DFT results

amorphous SiO2 surface with an OH density of 4.1 nm⁻², tricarbonyl(2,3-dimethylbutadiene)ruthenium adsorbed on a full inhibitor layer of acetic acid (bound by AcOH + OH* → C2H3O2* + H2O; 3.4 per nm²), A = 1.45 nm² per cell | transition-state theory on optB88-vdW//r2SCAN+rVV10 (remark: not checked against measurements; one patch of a glass that a learned potential made; the slab has a lower form; with estimated vibrations) | Arrhenius activation energy of molecular desorption (250 °C): 0.85 eV | log10 of the rate constant of molecular desorption in s⁻¹ (150 °C): 8.3 | log10 of the rate constant of molecular desorption in s⁻¹ (250 °C): 10.2 | log10 of the rate constant of molecular desorption in s⁻¹ (350 °C): 11.5